{"compound": "Sc6Fe2Ag", "space_group": "Immm", "method": "r2SCAN", "T_Curie [K]": 495}
{"compound": "C₁₅H₁₂AuNO₂", "space_group": "P-1", "method": "r²SCAN+rVV10", "EFG asymmetry parameter η at the N site": 0.57, "EFG Vzz (Au) [×10²¹ V/m²]": -92.7, "EFG asymmetry parameter η at the Au site": 0.11}
{"compound": "Ba₃Nb₂O₉Zn", "space_group": "P-3m1", "system": "substitutional F on the O site (F(O)), Wyckoff 6i, x = 0.17, y = 0.83, z = 0.68, growth conditions giving the defect its lowest formation energy", "method": "r²SCAN with HSE06 band edges", "remark": "further charges may be stable", "formation energy in the 0 charge state with the Fermi level at the valence band maximum [eV]": 1.05}
{"compound": "AsNaZn", "space_group": "P4/nmm", "system": "free holes", "method": "HSE06 + spin-orbit coupling", "S (600 K, doping 1e+18 cm⁻³) [uV/K]": 621, "S (600 K, doping 1e+19 cm⁻³) [uV/K]": 425, "S (600 K, doping 1e+20 cm⁻³) [uV/K]": 246, "S (600 K, doping 1e+21 cm⁻³) [uV/K]": 98}
{"compound": "HfZrRuIr", "space_group": "F-43m", "method": "r2SCAN", "universal anisotropy index (5G_V/GR + KV/KR − 6)": 0.32}
{"compound": "Au₂GaMg₅", "space_group": "Pbam", "method": "r2SCAN", "EFG Vzz (Au) [×10²¹ V/m²]": -5.88, "EFG asymmetry parameter η at the Au site": 0.79, "unsigned quadrupole coupling constant (QCC) of Au [MHz]": 77.8, "Au NQR frequency ν_NQR (highest line) [MHz]": 42.7}
{"compound": "Ag₂Au₂Ba", "space_group": "I4/mmm", "system": "197Au Mössbauer effect", "method": "r2SCAN", "gold quadrupole splitting Δ [mm/s]": -3.02, "EFG Vzz (Au) [×10²¹ V/m²]": -28.4, "EFG asymmetry parameter η at the Au site": 0.00}
{"compound": "F₂Li₃O₄V₂", "space_group": "P2₁/m", "method": "r²SCAN+U shifted to the HSE06 gap", "α_direct at λ = 589 nm [per μm]": 7.4}
{"compound": "Au₃IrSr₆", "space_group": "P2₁/c", "method": "r2SCAN", "EFG Vzz (Ir) [×10²¹ V/m²]": 2.41, "EFG asymmetry parameter η at the Ir site": 0.80, "unsigned quadrupole coupling constant (QCC) of Ir [MHz]": 47.5, "Ir NQR frequency ν_NQR (highest line) [MHz]": 26.2}
{"compound": "CaO₄Sc₂", "space_group": "Pnma", "system": "neutral vacant Sc site (Va(Sc)), 4c site (0.07, 0.25, 0.39), under Sc-rich conditions", "method": "r2SCAN", "remark": "ends as Ca on Sc's site beside a vacancy of Ca", "formation energy E_f [eV]": 13.04}
{"compound": "KSbO3-type Ir₃La₃O₁₁", "method": "r2SCAN", "EFG Vzz (Ir) [×10²¹ V/m²]": -20.7, "EFG asymmetry parameter η at the Ir site": 0.63, "unsigned quadrupole coupling constant (QCC) of Ir [MHz]": 408, "Ir NQR frequency ν_NQR (highest line) [MHz]": 217}
{"compound": "Mg₃O₆Te", "space_group": "R-3", "system": "native O interstitial (Oᵢ), at the chemical potential limit most favorable to the defect", "method": "r²SCAN with HSE06 band edges", "formation energy in the +2 charge state with the Fermi level at the valence band maximum [eV]": 1.36, "formation energy in the +1 charge state with the Fermi level at the valence band maximum [eV]": 1.96}
{"compound": "AlCrCu₂O₄", "space_group": "P-3m1", "method": "r²SCAN + spin-orbit coupling", "magnetocrystalline anisotropy constant [MJ/m³]": 0.024, "MAE [meV per magnetic atom]": 0.012}
{"compound": "GePd₂Pt", "space_group": "P4/mmm", "method": "r2SCAN", "EFG Vzz (Pt) [×10²¹ V/m²]": -22.7, "EFG asymmetry parameter η at the Pt site": 0.00}
{"compound": "Fe2IrSi", "space_group": "Immm", "method": "r2SCAN", "EFG Vzz (Ir) [×10²¹ V/m²]": -11.0, "EFG asymmetry parameter η at the Ir site": 0.79, "unsigned quadrupole coupling constant (QCC) of Ir [MHz]": 217, "Ir NQR frequency ν_NQR (highest line) [MHz]": 119}
{"compound": "Ag₄Au₂Sn", "space_group": "C2/m", "system": "197Au Mössbauer effect", "method": "r2SCAN", "gold quadrupole splitting Δ [mm/s]": -1.14, "EFG Vzz (Au) [×10²¹ V/m²]": -10.5, "EFG asymmetry parameter η at the Au site": 0.36}
{"compound": "C₂MnO₆", "space_group": "P2₁/c", "method": "r²SCAN+U", "root-mean-square displacement of Mn along one axis at 0 K [angstrom]": 0.037, "root-mean-square displacement of C along one axis at 0 K [angstrom]": 0.050, "root-mean-square displacement of O along one axis at 0 K [angstrom]": 0.057}
{"compound": "MoS₂", "space_group": "P6₃/mmc", "method": "r²SCAN + spin-orbit coupling", "ni at 600 K [per cm³]": 4.6e+14}
{"compound": "BiSb₃Te₆", "space_group": "Cm", "system": "native Bi interstitial (Biᵢ)", "method": "HSE06", "remark": "further charges may be stable", "E(+/3+) - E_VBM [eV]": 0.42, "E_CBM - E(+/3+) [eV]": 0.09, "E(-/+) - E_VBM [eV]": 0.44, "E_CBM - E(-/+) [eV]": 0.08}
{"compound": "CaSO₄·2H₂O", "space_group": "C2/c", "system": "free holes", "method": "HSE06 + spin-orbit coupling", "remark": "The holes are so heavy that they may hop rather than move in bands, which the calculation assumes", "S (300 K, doping 1e+18 cm⁻³) [uV/K]": 814, "S (300 K, doping 1e+19 cm⁻³) [uV/K]": 616, "S (300 K, doping 1e+20 cm⁻³) [uV/K]": 417, "S (300 K, doping 1e+21 cm⁻³) [uV/K]": 219}
{"compound": "LiCr2O4", "space_group": "Fd-3m", "method": "HSE06", "calculated band gap [eV]": 0.90}
{"compound": "O₄SnTi", "space_group": "Cm", "system": "native Ti interstitial (Tiᵢ), at the chemical potential limit most favorable to the defect", "method": "r²SCAN with HSE06 band edges", "remark": "further charges may be stable", "formation energy in the +2 charge state with the Fermi level at the valence band maximum [eV]": -2.67}
{"compound": "As₂CoLaNi", "space_group": "I-4m2", "method": "r²SCAN + spin-orbit coupling", "magnetocrystalline anisotropy constant [MJ/m³]": -0.16, "MAE [meV per magnetic atom]": -0.087}
{"compound": "CuAlTe₂(110)/BiInO₃(010) heterostructure", "method": "r²SCAN+rVV10 with HSE06 band edges", "barrier height for electrons going from BiInO₃ to CuAlTe₂ [eV]": 0.43}
{"compound": "amorphous La2Si2O7", "system": "interstitial Ag", "method": "HSE06", "remark": "this method missed its lab check; a learned potential made the glass; only 3 of 6 sites gave a value; often inside a band", "standard deviation over sites of the vertical charge transition level above the VBM, charge +2 to +3 [eV]": 0.21}
{"compound": "MoPt9In2", "space_group": "P4/mmm", "method": "r²SCAN + spin-orbit coupling", "Mo orbital magnetic moment (spin quantization axis along c) [μ_B]": 0.048, "orbital moment of Mo for a-axis magnetisation [μ_B]": 0.026}
{"compound": "monoclinic Nb₂O₆Sr", "system": "substitutional Cl on the O site (Cl(O)), lattice site 4e (0.25, 0.14, 0.37), growth environment where the defect forms most readily", "method": "r²SCAN with HSE06 band edges", "remark": "further charges may be stable", "formation energy for EF in the middle of the band gap [eV]": 0.07}
{"compound": "AgCl₈Pu₂Rb", "space_group": "P2/m", "method": "r²SCAN+rVV10 shifted to the HSE06 gap", "energy at which direct absorption first reaches 10 per micrometre [eV]": 5.87}
{"compound": "Ca5Sb2P", "space_group": "Pnma", "method": "r²SCAN+rVV10", "NN Ca–P separation [angstrom]": 2.87, "NN Ca–Sb separation [angstrom]": 3.18}
{"compound": "CrIr₉W₂", "space_group": "P4/mmm", "method": "r²SCAN + spin-orbit coupling", "magnetocrystalline anisotropy constant [MJ/m³]": 3.64, "MAE [meV per magnetic atom]": 3.9}
{"compound": "Ba₂S₂Se₂Sn", "space_group": "P2₁/m", "method": "r²SCAN + spin-orbit coupling", "Seebeck coefficient along the maximum-conductivity direction at zero doping and T = 900 K [uV/K]": 459, "Seebeck coefficient α without doping (second most conductive axis, T = 900 K) [uV/K]": -1065, "undoped Seebeck coefficient along the third-best conducting direction at 900 K [uV/K]": 82}
{"compound": "Cl₈Fe₂MgTl", "space_group": "P-1", "method": "HSE06", "largest magnitude of the magnetisation integrated over one Fe-centred atomic sphere [μ_B]": 4.05, "largest magnitude of the magnetisation integrated over one Cl-centred atomic sphere [μ_B]": 0.22}